A surface O atom (bonded to 3 Cu, and to Si of the adsorbate; 0.1 Å above the adsorbate-free surface's top heavy atom) beside reacted SiH2I2 (split into H2ISi (on Cu and O) and I (on Cu)) on bare Cu2O(111) (coverage 0.81 per nm²) was studied in HSE06 ΔSCF on r²SCAN+rVV10 geometries (remark: its lab check passed, but had no case like this; another termination may be more stable; the surface is metastable, as it has a lower form; includes a rearrangement of the slab; other products may be lower), where its O 1s binding energy (referenced to the vacuum level of the adsorbate-free surface, calibrated to one measured line) equals 537.14 eV and its O 1s CLS relative to the substrate component equals 1.47 eV.

Within RPBE, F diffusion along the Σ9 (114)[1-10] symmetric tilt grain boundary in bcc Mo (remark: the same calculation in r2SCAN missed its lab check) is found to have an Em(F_i) along [11̄0] of 0.76 eV and an Em(F_i) along [221̄] of 2.85 eV.

Within HSE06 on r²SCAN geometries, a Ga atom (with a share of the trapped electrons; neighbours O at 1.92, 1.97 and 2.11 Å; nearest metal Ga at 2.85 Å; 3.16 Å from the defect) at interstitial H (charge -1; as a hydroxyl; nearest metals Ga at 2.5 Å, Ga at 2.5 Å, Ga at 2.7 Å, Ga at 3.2 Å and Ga at 3.2 Å) in glassy Ga₂O₃ (remark: such values missed their lab check; a learned potential made the glass; metals trap two of the electrons) is found to have a C_Q(⁷¹Ga) of -33.8 MHz and a η (EFG) of 0.60.

Within r²SCAN+rVV10//rev-vdW-DF2, the surface reaction SiHCl₃_ad → SiCl₃_ad + H_ad on Si-terminated WSi₂(112) (tetragonal phase) in the presence of 6.4 coadsorbed Br per nm² (A = 1.24 nm²) (remark: the same calculation in rev-vdW-DF2 missed its lab check on clean surfaces' barriers; the layer has a lower arrangement that the search missed; the barrier may be too high, as the path starts above the reactants' lowest state; the surface itself rearranges; the layer rearranges into a higher form than its reference, and a lower one may exist) is found to have an energy of the activated complex relative to the reactant in the gas phase of 1.30 eV and a transition-state energy relative to that on the clean surface, both referenced to the gas phase of 1.19 eV.

One impact of a neutral 25 eV Br atom on reorganized amorphous Si₃N₄ network with fluorine and NH present (θi = 0°, b = 1.77 Å from H at +0.7 Å and 1.30 Å from N at 0 Å relative to the top, T_slab = 0 K, depth positive below the host's top atom and negative above) was studied in r²SCAN molecular dynamics (remark: one trajectory, not a mean; a learned potential made the glass), where its substrate kinetic energy Ek at 47.3 fs equals 7.28 eV, its substrate kinetic energy Ek at 67.6 fs equals 12.78 eV, its substrate kinetic energy Ek at 148 fs equals 8.65 eV, its substrate kinetic energy Ek at 269.7 fs equals 7.58 eV, its substrate kinetic energy Ek at 390.7 fs equals 5.18 eV and its substrate kinetic energy Ek at 470.8 fs equals 5.66 eV.

Li on Ga's site next to Mg on Ga's site in wurtzite GaN (space group P63mc) (net spin 1 μB at charge 0 and 2 μB at charge -1, in a metastable form at charge 0) was studied in DD-r²SCAN (remark: may be a broken-symmetry spin state), where its (0/-) acceptor level above the valence band equals 0.65 eV and its (0/-) acceptor level below the conduction band equals 3.04 eV.

the decomposition of *CHC to *CH and *C on N-modified Ir(111) (N adatom coverage 5.8 nm⁻²) (A = 1.03 nm²) was studied in rev-vdW-DF2, where its C–C separation in the transition state of the bond undergoing scission equals 1.99 Å, its transition-state imaginary-mode wavenumber with immobile slab atoms, sign dropped equals 516 cm-1, its net charge on the adsorbate at the saddle point (Bader partitioning) equals -0.52 e and its zero-point energy correction to the forward activation energy equals -0.05 eV.

antipolar orthorhombic (Pbca) ZrO2 with Ca on 6.25% of the cation sites and compensating vacancies on 3.12% of the O sites (clamped to the polar phase's (001) plane at -2% biaxial strain, in its own lowest orientation, one quasi-random Zr30Ca2O62 cell) was studied in PBEsol (remark: not checked against measurements; the monoclinic phase is strongly distorted), where its energy with respect to the monoclinic-phase film equals -29.1 meV per formula unit.

Within HSE06 on r²SCAN geometries, an O atom (bonded to 3 Ga; 2.47 Å from the defect) at an O vacancy with one H 2.1 Å away (charge -1; as H on metal; the missing O was bonded to 3 Ga; the metals nearest to the vacant site are Ga at 1.7 Å, In at 1.7 Å, Ga at 2.7 Å, Ga at 3.3 Å and Ga at 3.4 Å) in amorphous In-Ga oxide (In:Ga = 1:1) (remark: such values missed their lab check; a learned potential made the glass; metals trap two of the electrons, and in HSE06 such forms are almost never as stable as charge +1; includes a lasting rearrangement of the glass) is found to have a C_Q (e²qQ/h) of ¹⁷O of 6.48 MHz.

The reaction In(CH3)3(g) → In(CH3)2* + CH3* (dissociative adsorption; In(CH3)2 goes to the N rest atom and CH3 to the In adatom) at an adatom and the nearest rest atom (bare In and bare N) on clean InN(0001̄)-(2×2) with In adatoms (surface supercell of 1.30 nm²) was studied in r²SCAN+rVV10 (remark: not checked against measurements), where its E_ads before reaction (negative = bound) equals -2.56 eV and its reaction energy relative to the separated reactants equals -3.35 eV.

Within r2SCAN, a Ga atom (bonded to 4 O; 3.91 Å from the defect) at interstitial H (charge +1; as a hydroxyl; nearest metals Ga at 2.2 Å, Ga at 2.5 Å, In at 2.6 Å, Ga at 2.8 Å and Ga at 3.0 Å) in amorphous In-Ga oxide (In:Ga = 1:5) (remark: such values missed their lab check; a learned potential made the glass) is found to have a C_Q(⁷¹Ga) of -22.1 MHz and a η (EFG) of 0.75.

Within PBEsol on r²SCAN geometries, nickel diffusion by exchange with a vacancy in Os (space group P6₃/mmc) (Os-site substitutional–vacancy pair, vacancy also on the Os site) (remark: the same calculation in r2SCAN missed its lab check on differences between solutes) is found to have an Ea for diffusion, equilibrium cv of 6.12 eV and an Ea for diffusion at constant cv of 2.64 eV.

Within PBEsol, diffusion of the pair of substitutional Cl and a vacancy on Al sites in bulk θ-CuAl2 (remark: the same calculation in r2SCAN missed its lab check) is found to have a migration barrier Em of 1.16 eV.

Within LAK on r²SCAN geometries, an O atom (bonded to 2 In and 2 Zn; to 2 In and 1 Zn without the defect; 3.59 Å from the defect) at interstitial H (charge -1; as H on metal; nearest metals Ga at 1.8 Å, In at 1.9 Å, Zn at 3.0 Å, In at 3.4 Å and In at 3.4 Å) in amorphous In-Ga-Zn-O (In:Ga:Zn = 3:1:1) (remark: such values missed their lab check; a learned potential made the glass; usually not the lowest form at this charge) is found to have a C_Q (e²qQ/h) of ¹⁷O of 4.07 MHz.

Within r²SCAN+rVV10, the reaction O-SiH2(NHtBu)* + O3 → O-SiH(NHtBu)(OOOH)* (oxidant's insertion; following O-H* + SiH2(NHtBu)2 → O-SiH2(NHtBu)* + tBuNH2; the grafted Si is bonded to one O of the surface) on SiO₂(101) surface (α-cristobalite) bearing 4.9 OH/nm² as single silanols (surface supercell of 1.63 nm²) is found to have a d(Si–O) at the TS (bond formed) of 3.69 Å, a d(H–O) at the TS (bond formed) of 1.52 Å, a TS bond length of the Si–H bond that is cleaved of 1.57 Å and a lower bound on the size of the imaginary frequency along the reaction coordinate at the TS of 133 cm-1.

A surface Hf atom (bonded to 6 O, and to N of the adsorbate; 1.3 Å below the adsorbate-free surface's top heavy atom; one of 3 alike) beside the adsorbed product of the step ZrCp(NMe2)3 → Zr(C5H5)(NMe2)2* + NMe2* on clean monoclinic HfO₂(1̄11) surface (areal coverage of 0.76 per square nanometer) was studied in r²SCAN ΔSCF on r²SCAN+rVV10 geometries (remark: its lab check passed, but had no case like this; the product may have lower forms; less sure for a transition metal in a compound), where its Hf 4f7/2 CLS relative to the substrate component equals -0.03 eV, its initial-state term of ΔEB(Hf 4f7/2) relative to the substrate line equals 0.02 eV and its final-state term of ΔEB(Hf 4f7/2) relative to the substrate peak equals -0.05 eV.

Ge(110), with one H on each top Ge atom, after replacing 2.2 H per nm² by Cl (1.36 nm² cell) was studied in r²SCAN+rVV10, where its mean net atomic charge (Bader) of added Cl with 1 Ge neighbours equals -0.57 e and its average Cl–Ge bond length of added Cl bonded to 1 Ge equals 2.199 Å.

An ordered monolayer of the alcohol C4H10O (R-OH → RO* + H*, R = butyl, H* on a surface anion) on bare rutile SnO2(110) (3.11 molecules per nm², 2 per cell) was studied in optB88-vdW on rev-vdW-DF2 geometries (remark: this kind of calculation missed its lab check; sensitive to the slab's thickness; such changes were mostly too negative), where its work function change upon coating (vacuum level shift, no band bending) equals -1.27 eV.

A Zn atom (bonded to 4 O; 3.24 Å from the defect) at an O vacancy with one H 3.2 Å away (charge -1; as H on metal; the missing O was bonded to 3 In and 1 Ga; the metals nearest to the vacant site are Zn at 1.4 Å, In at 1.8 Å, In at 2.3 Å, Ga at 3.0 Å and Ga at 3.5 Å) in reduced-density amorphous InGaZnO₄ (ρ = 5.53 g cm⁻³) was studied in HSE06 on r²SCAN geometries (remark: such values missed their lab check; a learned potential made the glass; metals trap two of the electrons, and in HSE06 such forms are almost never as stable as charge +1; includes a lasting rearrangement of the glass), where its electric quadrupole interaction constant C_Q(⁶⁷Zn) equals -23.0 MHz.

An In atom (bonded to 5 O; to 6 O without the defect; 2.36 Å from the defect) at an O vacancy holding one H (charge +1; as H on metal; the missing O was bonded to 4 In; nearest metals In at 1.9 Å, In at 2.4 Å, In at 2.4 Å, In at 2.8 Å and Zn at 3.5 Å) in amorphous In-Zn oxide (In:Zn = 2:1) was studied in LAK on r²SCAN geometries (remark: such values missed their lab check, which had only other elements; a learned potential made the glass), where its C_Q(¹¹⁵In) equals -100 MHz.

An O atom (of a hydroxyl; neighbours Zn at 2.09 Å (which has 4 O), In at 2.19 Å (6 O), In at 2.34 Å (6 O); H at 0.986 Å; 0.99 Å from the defect) at interstitial H (charge +1; as a hydroxyl; nearest metals Zn at 2.4 Å, Zn at 2.4 Å, Zn at 2.6 Å, In at 2.6 Å and In at 2.9 Å) in amorphous In-Zn oxide (In:Zn = 1:3) (1 eV broadening, energy scale calibrated to ZnO's measured peak) was studied in r²SCAN with half a core hole (remark: such values missed their lab check; a learned potential made the glass), where its oxygen K-edge photoabsorption onset (defined by σ reaching 0.25 Mb) equals 533.58 eV, its O K-edge XAS intensity-weighted average energy (IWAE, 528–548 eV) equals 539.81 eV, its O K-edge XAS peak position (1st of 3 peaks) equals 536.0 eV, its hν at the 2nd of 3 O K-edge absorption maxima equals 539.4 eV and its energy of the 3rd of 3 peaks in the O K-edge XAS spectrum equals 543.2 eV.

The recoil ejection of CuI from the surface of I-modified Cu(111) (1.5 I nm⁻² added to the bare surface) (whole CuI group kicked away from the surface along its normal, ligands shared with neighbours included, 9 Cu-Cu and 2 I-Cu surface bonds, Cu 2.22 Å below the topmost atom, 0.66 nm² slab cell at 0 K, single trajectory, 5.343 eV recoil) was studied in r²SCAN molecular dynamics, where its rise in potential energy 248.76 fs into the simulation equals 4.25 eV and its rise in potential energy 337.05 fs into the simulation equals 4.38 eV.

An In atom (with a share of the trapped electrons; neighbours O at 2.14, 2.14, 2.22 and 2.52 Å; nearest metal Zn at 2.61 Å; 2.33 Å from the defect) at an O vacancy holding one H (charge -1; as H on metal; the missing O was bonded to 3 In; nearest metals In at 2.1 Å, In at 2.2 Å, In at 2.3 Å, Zn at 3.1 Å and Zn at 3.2 Å) in indium zinc oxide (amorphous, 1 In per 1 Zn) was studied in r2SCAN (remark: such values missed their lab check, which had only other elements; a learned potential made the glass; it may ionize in a larger cell; metals trap two of the electrons, and in HSE06 such forms are almost never as stable as charge +1), where its C_Q(¹¹⁵In) equals -304 MHz and its η (EFG) equals 0.67.

A free-standing 1.12 nm thick (110) film of W (space group Im-3m) (5 atomic layers, with 7 F atoms/nm² adsorbed in an ordered layer on the top face) was studied in PBEsol on rescaled r²SCAN geometries, where its DOS at EF per conductor atom equals 0.642 states/(eV atom).

Within rev-vdW-DF2//r²SCAN+rVV10, the ligand transfer F* + B(CH3)3 → CH3* + BF(CH3)2, which hands CH3 to a top Ga atom (originally bonded to 5 F) on GaF3(01-12) at its fivefold site (2.01 nm² cell) (remark: not checked against measurements) is found to have an E(most strongly bound state found) − E(separated reactants) of -1.35 eV and a reaction energy from the most stable bound state found to the separated products of 1.18 eV.

gaseous SnMe2(NMe2) (name: (dimethylamido)dimethyltin) was studied in G0W0@ωB97X-D3(BJ)//ωB97X-D3(BJ) (remark: not checked against measurements), where its ionisation energy of occupied level 1, counted from the highest, degenerate levels grouped equals 7.0 eV, its ionisation energy of occupied level 2, counted from the highest, degenerate levels grouped equals 8.0 eV, its ionisation energy of occupied level 3, counted from the highest, degenerate levels grouped equals 8.9 eV, its ionisation energy of occupied level 4, counted from the highest, degenerate levels grouped equals 9.9 eV, its ionisation energy of occupied level 5, counted from the highest, degenerate levels grouped equals 10.3 eV and its ionisation energy of occupied level 6, counted from the highest, degenerate levels grouped equals 10.7 eV.

Within DD-RSH-CAM, a calcium-on-antimony substitution (Ca_Sb) in stibnite Sb₂S₃ (4c Wyckoff site, 6 S neighbors, mean distance 2.84 Å) is found to have a dNN(Ca–S) at q = +1 of 2.79 Å, a magnitude of the Ca displacement from its lattice site for defect charge +1 of 0.71 Å, a dNN(Ca–S) at q = -1 of 2.82 Å and a magnitude of the Ca displacement from its lattice site for defect charge -1 of 0.40 Å.

The reaction AlCl3(g) → AlCl2* + Cl* (dissociative adsorption; the two halves go to the two atoms of one dimer) at whichever two nearby dimer atoms give the lowest path (bare Si and bare Si) on clean Si(001)-2×1 (2.36 nm² cell) was studied in r²SCAN+rVV10 (remark: this method missed its lab check on barriers; the saddle may be that of another motion), where its transition-state energy above the adsorbed reactants equals 0.24 eV, its ΔETS (vs. separated reactants) equals -1.93 eV and its Ea (reverse) equals 0.03 eV.

HfN (space group Fm-3m) (in tension along [110], other stresses relaxed) was studied in r2SCAN, where its energy relative to the unstrained structure at 1% tensile strain equals 1.4 meV/atom, its energy relative to the unstrained structure at 2.5% tensile strain equals 8.4 meV/atom, its energy relative to the unstrained structure at 5% tensile strain equals 31.7 meV/atom, its energy relative to the unstrained structure at 7.5% tensile strain equals 68.1 meV/atom, its energy relative to the unstrained structure at 10% tensile strain equals 115.5 meV/atom and its energy relative to the unstrained structure at 12.5% tensile strain equals 172.0 meV/atom.

an As_2O≡Ga• centre near the interface of Al₂O₃ on cation-terminated In₀.₅Ga₀.₅As(001) (0.5 Å into the In0.5Ga0.5As from interface 2, the lower cation-terminated (001) face of In0.5Ga0.5As against Al2O3, total charge 0, reaction: Ga-F + H2O → Ga-OH + HF) was studied in r²SCAN+rVV10 (remark: one path at one site in one model; an end point may not be fully relaxed; the path dips below its end; not checked against measurements), where its final-state energy relative to the isolated neutral passivated site and gas-phase H₂O equals -0.22 eV.

Within HSE06 on r²SCAN+rVV10 geometries, HfS2 (P-3m1) with P on 5.56% of the S sites (1.7×10²¹ cm⁻³) (neutral dopants periodically arranged in the layered bulk, cell fixed to the undoped r2SCAN+rVV10 one, spin-orbit interaction omitted) (remark: not checked against measurements) is found to have a magnetic moment per impurity atom of 1 μB, an atom-resolved magnetic moment M(P) of 0.31 μB and a magnetic moment on the neighbours of P of 0.05 μB.

An In atom (bonded to 5 O; 3.25 Å from the defect) at interstitial H (charge -1; as a hydroxyl; nearest metals In at 2.5 Å, In at 2.6 Å, In at 2.6 Å, In at 2.7 Å and In at 3.0 Å) in glassy In₂O₃ was studied in HSE06 on r²SCAN geometries (remark: such values missed their lab check, which had only other elements; a learned potential made the glass; it may ionize in a larger cell; metals trap two of the electrons, and in HSE06 such forms are almost never as stable as charge +1; includes a lasting rearrangement of the glass), where its C_Q(¹¹⁵In) equals 258 MHz.